First-principles data

With r²SCAN, we obtain for the (110) surface of cesium aluminum titanium oxide (CsAlTiO$_4$) (F-43m, no. 216) (remark: may be polar) a surface energy γ of 2.04 J/m².
With r²SCAN, we obtain for α-SnWO$_4$ a calculated bandgap energy of 1.54 eV. Experiment gives SnWO4 (Pnna) a band gap of 1.7 eV (α, approximate).
Calculations on chalcopyrite MnGeAs$_2$ with r²SCAN+rVV10 yield a bulk modulus of 65 GPa.
With r²SCAN+rVV10, we obtain for Ac1 Br2 F1 (R3m, no. 160) a vdW-corrected r2SCAN phonon thermal conductivity κ$_{ph}$ in the direction of best heat conduction at 300 K of 4.7 W/m-K.
Calculations on the Ge1 Mn1 O5 Ti1(011) surface (P-1, no. 2) with r²SCAN+U yield a surface energy γ of 1.03 J/m².
With r²SCAN, we obtain for CuIn4N4 (P-6m2) a formation energy from the elements of 0.10 eV atom⁻¹.
Calculations on LiTaO3 (R-3c) with r²SCANh yield a formation energy from the elements of -2.94 eV atom⁻¹. Experiment gives LiTaO3 (hexagonal, R3c) a formation enthalpy of -1419.2 kJ/mol, or -2.9418 eV/atom (298 K).
With r²SCAN, we obtain for B1 O9 P2 Ta1 (Cc, no. 9) a ρ$_{calc}$ of 4.16 g/cm³ and a crystal binding energy relative to isolated atoms of 6.20 eV atom⁻¹.